compound, symmetry, theory, result
BaBiSbO6, P-31c, r²SCAN shifted to the HSE06 gap, ordinary refractive index at 589 nm 1.98; index of refraction for c-polarized light (589 nm) 1.90
CaRhIrSi2 (calcium rhodium iridium silicide), I-4m2, r2SCAN meta-GGA, σ_abs/V for a small spherical nanoparticle in water at λ = 400–700 nm 20 μm²/μm³; σ_abs/V for a small spherical nanoparticle in water at λ = 700–1350 nm 6.0 μm²/μm³
Sr2YMoO6 (strontium yttrium molybdenum oxide), C2/m, r²SCAN+U, average electron effective mass 1.10 m0
Fe3InSnS2, R-3m, r2SCAN meta-GGA, CIE L* 71; a* 3; CIE b* 2; metric chroma C*ab 3